Calculated properties

Within SevenNet-l3i5 (machine-learned potential), La2Au6Al (space group P-3m1) (remark: without LO-TO splitting) is found to have a maximum zone-center phonon frequency (no LO-TO splitting) of 260 1/cm.
Within MACE-MPA-0 (machine-learned potential), orthorhombic Ir₅Nb₃Ta (space group Imm2) is found to have a shear sound speed (polycrystalline) of 2.567 km s⁻¹ and a θD^el of 340.0 K.
The point defect Ni_Tl (site 1 of 2) in rhombohedral Cl₆RbScTl₂ (space group R3) (1 in 6) was studied in r2SCAN, where its energy of substitution equals 2.48 eV.
Within r²SCAN+D3(BJ), the point defect V_Al⁰ (next to 6 Al, 2 Pd and 6 Ru) in orthorhombic Al₄PdRu₃ (space group Pmmm) (32-atom cell, from the pure elements) is found to have a formation energy of 4.64 eV.